Simulation summary

1. WMo (Cmmm), +1.6% uniaxial strain along [001], other dimensions held: AM05 density of states within about 0.2 eV of the Fermi level 0.541 states/eV per atom, mean Fermi velocity 7.774 10⁵ m/s, uniaxial stress, positive in tension 7.560 GPa
2. cobalt metastannate (R-3, rhombohedral): PBE (remark: not the ground state; doubtful) density of states within about 0.2 eV of the Fermi level 0.244 states/eV per atom
3. HfAuGe (P-62m, hexagonal), under 2 GPa: LAK density of states within about 0.2 eV of the Fermi level 0.610 states/eV per atom
4. Co5PdNi4 (P3m1, trigonal): PBE density of states within about 0.2 eV of the Fermi level 1.009 states/eV per atom, spin polarisation near the Fermi level -67.66 %, largest spin moment on one atom 1.810 μB
5. AgAl3 (Cmmm, orthorhombic), under uniaxial strain of +1.6% in the [010] direction: PBE density of states within about 0.2 eV of the Fermi level 0.351 states/eV per atom
6. LiAuB2C2 (P-3m1), on the lattice of LiAgB2C2: r2SCAN density of states within about 0.2 eV of the Fermi level 0.206 states/eV per atom
7. TiTa2Si6 (C222), +0.8% uniaxial strain along [100]: PW91 density of states within about 0.2 eV of the Fermi level 0.236 states/eV per atom
8. ZrNb4C2N3 (R3m, rhombohedral): WC density of states within about 0.2 eV of the Fermi level 0.404 states/eV per atom
9. ScTaC2 (R-3m): r2SCAN density of states within about 0.2 eV of the Fermi level 0.125 states/eV per atom
10. VWN2 (Imm2, orthorhombic), (010) in-plane biaxial strain of -2%: PBEsol density of states within about 0.2 eV of the Fermi level 0.458 states/eV per atom, mean Fermi velocity 4.518 10⁵ m/s, energy relative to the unstrained cell 20.09 meV/atom, mean in-plane stress, positive in tension -17.78 GPa
11. Nb2CSi (R-3m): PBEsol density of states within about 0.2 eV of the Fermi level 0.673 states/eV per atom, mean Fermi velocity 4.916 10⁵ m/s
12. Au2Cu (P6_3/mmc, hexagonal): PBE density of states within about 0.2 eV of the Fermi level 0.284 states/eV per atom
13. SnTiTe4 (P-3m1, trigonal), under 6 GPa: LDA density of states within about 0.2 eV of the Fermi level 0.583 states/eV per atom
14. CuCdZn2O4 (Pm, monoclinic): PBEsol density of states within about 0.2 eV of the Fermi level 0.250 states/eV per atom, spin polarisation near the Fermi level -91.46 %, largest spin moment on one atom 0.571 μB
15. Sc2Bi2As3Br3 (C2/m, monoclinic): LDA density of states within about 0.2 eV of the Fermi level 0.156 states/eV per atom
16. CoNiGeSi (Pmn2_1, orthorhombic): PBEsol density of states within about 0.2 eV of the Fermi level 0.347 states/eV per atom
17. Fe5Co3Ni2 (P4/mmm): PBEsol density of states within about 0.2 eV of the Fermi level 0.975 states/eV per atom, spin polarisation near the Fermi level -70.78 %, largest spin moment on one atom 2.741 μB
18. Pd4SiGe3 (Pm, monoclinic), under 10 GPa: LDA density of states within about 0.2 eV of the Fermi level 0.230 states/eV per atom
19. Pt2Co2SiGe3 (Pm, monoclinic): LDA (remark: doubtful) density of states within about 0.2 eV of the Fermi level 0.247 states/eV per atom
20. Ti4ZnPbC2 (P-6m2, hexagonal): MS2 density of states within about 0.2 eV of the Fermi level 0.412 states/eV per atom
21. KCaWNbO6 (F-43m, cubic), under 10 GPa: r2SCAN density of states within about 0.2 eV of the Fermi level 0.221 states/eV per atom
22. RuCo2Si6 (P-3m1, trigonal): PBE density of states within about 0.2 eV of the Fermi level 0.352 states/eV per atom
23. Fe2LuSi2 (I4/mmm, tetragonal): rev-vdW-DF2 density of states within about 0.2 eV of the Fermi level 0.920 states/eV per atom
24. TaRu (P4/mmm): LDA density of states within about 0.2 eV of the Fermi level 0.962 states/eV per atom, mean Fermi velocity 5.204 10⁵ m/s
25. Heusler Ni2MnSn (Fm-3m), +0.8% biaxial strain in the (111) plane: BLYP density of states within about 0.2 eV of the Fermi level 0.652 states/eV per atom, mean Fermi velocity 4.395 10⁵ m/s, spin polarisation near the Fermi level -29.25 %, largest spin moment on one atom 3.575 μB
26. InHgB2C2 (P-3m1, trigonal): LDA density of states within about 0.2 eV of the Fermi level 0.336 states/eV per atom
27. HfZrVS6 (P3m1, trigonal): PBEsol density of states within about 0.2 eV of the Fermi level 0.632 states/eV per atom, spin polarisation near the Fermi level 49.40 %, largest spin moment on one atom 1.555 μB
28. Hf2Ti3N5 (R-3m), +2% uniaxial strain along [0001]: PBEsol density of states within about 0.2 eV of the Fermi level 0.391 states/eV per atom, energy relative to the unstrained cell 4.726 meV/atom, uniaxial stress, positive in tension 7.641 GPa
29. zirconium ditelluride (P-3m1, trigonal): PBE+D3(BJ) density of states within about 0.2 eV of the Fermi level 0.337 states/eV per atom, mean Fermi velocity 5.363 10⁵ m/s
30. ZrTiSi2 (Pmmm, orthorhombic), under 8 GPa: LDA (VWN) density of states within about 0.2 eV of the Fermi level 0.496 states/eV per atom, mean Fermi velocity 4.978 10⁵ m/s
31. SRO (Pm-3m, cubic), lattice parameters set to SrHfO3 values: PBEsol density of states within about 0.2 eV of the Fermi level 0.382 states/eV per atom, spin polarisation near the Fermi level -17.29 %, largest spin moment on one atom 1.713 μB [experimental value: unstrained SrRuO3 (perovskite, Pnma): ordered moment 1.4 μB (for Ru, neutron diffraction)]
32. Ni4MgGe (P-6m2, hexagonal): PBEsol density of states within about 0.2 eV of the Fermi level 0.629 states/eV per atom